Compound	Symmetry	System	Functional	Result
Ba6HfO8	Fm-3m	-	PET-MAD-S 1.6 (machine-learned potential)	volume 20.7 Å³/atom
Al₃Ni₂	Immm, No. 71	(100)-plane biaxial strain: +2%	PET-MAD-S 1.6 (machine-learned potential)	energy relative to the unstrained cell 7.613 meV/atom; mean in-plane stress, positive in tension 4.441 GPa